Computed values

HSE06-D3(BJ)//r2SCAN+rVV10 run on hydrogen-passivated (2×1) reconstruction of the silicon (001) surface, outside the reaction site, reaction Si2H6(g) → SiH3* + SiH3* (dissociative adsorption) at neighbouring atoms of two dimers in one row (bare Si and bare Si), lateral cell area of 2.36 nm² (remark: not checked against measurements) finished: reactant adsorption energy (negative if bound) = -0.58 eV, energy of reaction, from isolated reactants to product = -2.97 eV
ωB97M-V//r2SCAN+rVV10 run on amorphous SiO₂ with 4.1 OH groups per square nanometer, reaction O-H* + SiMe3(OMe) → O-SiMe3* + MeOH (first ligand exchange), lateral cell area of 1.45 nm² (remark: not checked against measurements; one patch of a glass that a learned potential made) finished: reactant adsorption energy (negative if bound) = -1.09 eV, reaction energy from separated reactants to separated products = -0.50 eV, product-complex energy relative to the separated reactants (products adsorbed, not yet desorbed) = -0.88 eV, desorption energy of the gaseous product = 0.38 eV